First-principles data

compound	case	method	remark	result
TaO(OH)4(H2O)⁻ (aq)	octahedral, S = 0	ωB97M-V/SMD//B3LYP-D4 with 12 explicit outer waters	-	average total charge on the outer waters (IAO analysis) -0.28 e
reaction MoH2(Cp)* → MoH(Cp)* + H* on Si-terminated hexagonal MoSi2(10-11)	-	harmonic transition-state theory on optB88-vdW//rev-vdW-DF2	the same calculation in rev-vdW-DF2 missed its lab check on barriers	base-10 logarithm of the forward reaction rate constant in s⁻¹ at 200 °C 11.0; base-10 logarithm of the forward reaction rate constant in s⁻¹ at 300 °C 11.4; base-10 logarithm of the forward reaction rate constant in s⁻¹ at 400 °C 11.7; log10 of the reverse rate coefficient in s⁻¹ per surface site at 300 °C, for unit coverages of the reacting species 9.2
missing silicon atom near the interface of pseudomorphic Si0.5Ge0.5 on Si(001)	0.7 Å into the Si from interface 1, at a site bonded to 1 Ge + 3 Si, Fermi level at the VBM of Si0.5Ge0.5, against Si	HISS	one site in one model; the defect moves or rebonds away from this site; not checked against measurements	formation energy of the defect with charge q = -1 4.35 eV; formation energy of the defect with charge q = -2 5.13 eV
an isolated pair of neutral He and Mo atoms	lowest electronic state found, relative to the separate atoms	scalar-relativistic MP2	not checked against measurements	pair interaction energy at an interatomic distance of 1.3 Å 6.041 eV; pair interaction energy at an interatomic distance of 1.4 Å 4.247 eV; pair interaction energy at an interatomic distance of 1.5 Å 2.910 eV; pair interaction energy at an interatomic distance of 1.6 Å 2.041 eV; pair interaction energy at an interatomic distance of 1.8 Å 1.094 eV; pair interaction energy at an interatomic distance of 2 Å 0.652 eV